Computed values

formula  case  theory  average Zn–OH bond length [Å]  average Zn–OH₂ bond length [Å]  mean number of H-bonds donated by the solute to the outer waters  mean number of hydrogen bonds donated to the solute by outer-shell water molecules
aqueous [Zn(OH)(H2O)5]⁺  octahedral, singlet  B3LYP-D4/C-PCM with 12 explicit outer waters  2.016  2.184  11  5